First-principles data

NiPt3Si4 (P21/m), As interstitial / r2SCAN meta-GGA / change of the cell's net moment with one As atom added 0.00 μB
Y3GaO (Cmcm), (010) surface / r2SCAN meta-GGA / work function 3.19 eV
Ca5Ni2Sb (I4/mcm), (001) surface, no spin / DFT (PBEsol) / work function 3.80 eV
Al2AsP (P-4m2) / r2SCAN meta-GGA / shear modulus 48 GPa / Young's modulus 121 GPa
BaCaGdNbO6 (P222) / r2SCAN meta-GGA / energy of formation -3.31 eV/atom
SrCd2Ge2 (I4/mmm) / r2SCAN meta-GGA / theoretical band gap 0.00 eV
Ni5IrGa2 (Pbam) / r2SCAN meta-GGA / energy of formation -0.25 eV/atom
Ti6CN (11-23) surface (P-31c) / DFT (PBEsol) / surface energy 2.42 J/m2
tetragonal CaTiO3 perovskite (001) surface / r2SCAN meta-GGA / adsorption energy of whole H2 in r2SCAN -0.20 eV
Ba3ZnON2 (P4/mmm) / the study of doping limits (r²SCAN+rVV10, against HSE06's band edges) / n-type doping limit below the conduction-band bottom 0.09 eV / p-type doping limit above the valence-band top 0.83 eV / lower doping limit 0.09 eV
Cu2SnSeS2 (Cc) / r²SCAN+rVV10 / net moment 0.00 μB/atom
wurtzite GaN / HSE06 hybrid DFT / theoretical least direct gap 3.20 eV; vs measured: band gap = 3.4 eV (wurtzite, at Γ)
CaGe4O9 (130) surface (C2) / r2SCAN meta-GGA / surface energy 1.20 J/m2
PdTe (P42/m) / r²SCAN+rVV10 (remark: with most of the surface rearranged) / elongation of the equilibrium shape 1 / flatness of the equilibrium shape 1.04 / share of the equilibrium shape on its main form of face 36 % / mean surface energy of the equilibrium shape 0.68 J/m² / formation energy of a 5 nm particle -0.173 eV per atom / sphericity of the equilibrium shape 0.97
ZnBeTe2 (Pna21) / r²SCAN+rVV10 / energy of formation -0.49 eV/atom
Y5Ru2O12 (C2/m) / r2SCAN meta-GGA / energy of formation -3.01 eV/atom
Y24Cu7NiO48 (P-1) / r²SCAN+U (remark: the magnetic order is undecided) / net moment 0.01 μB/atom
GaO (Pbca) / r2SCAN meta-GGA / density 4.97 g/cm³ / energy above competing phases -30 meV/atom / cohesive energy 4.61 eV/atom
LiAl5 (P6/mmm) / r²SCAN+rVV10 / net moment 0.00 μB/atom
Mn3Nb6O11 (P-3m1) / r2SCAN meta-GGA / net moment 0.00 μB/atom
Au3In20TiSe32 (Fmm2) / r²SCAN+rVV10 / density 5.70 g/cm³ / energy above competing phases 63 meV/atom / cohesive energy 3.39 eV/atom / states at Fermi level 0.09 per eV per atom
Mg8Hg8Cd16OSe31 (Cm) / HSEsol / theoretical band gap 1.38 eV
LaNiSb2 (P4/nmm) / r2SCAN meta-GGA / volume 24.6 Å³/atom
FeGa3 (P42/mnm) / r2SCAN meta-GGA / shear modulus 75 GPa / Young's modulus 186 GPa
Ru3Si (P4/mmm), isolated Nb impurity / r2SCAN meta-GGA / heat of solution of Nb -1.75 eV / heat of solution of Nb at saturation -0.64 eV / change of volume by one atom of Nb 3.5 Å³
BiInTe (Pnma) / r2SCAN meta-GGA / bulk modulus 20 GPa
AgZn2InS4 (110) surface (I-4), slab: large / the study of adsorption in HSE06 (starting from r²SCAN's structures) / adsorption energy of CO by HSE06 -0.43 eV
Pr3Si2S8Br (C2/c) / HSE06 hybrid DFT (remark: 4f levels left out) / theoretical least direct gap 3.71 eV / theoretical band gap with spin-orbit coupling 3.64 eV
Th2Au2In (P4/mbm) / r2SCAN meta-GGA / energy of formation -0.72 eV/atom
Y8V7O28(PO4) (I-4) / B3LYP / density 4.66 g/cm³ / energy above competing phases 63 meV/atom
L12 NiPt3 (Pm-3m), (221) surface / r2SCAN meta-GGA / work function 5.18 eV
Y3GaO6 (Cmc21) / r2SCAN meta-GGA / bulk modulus 150 GPa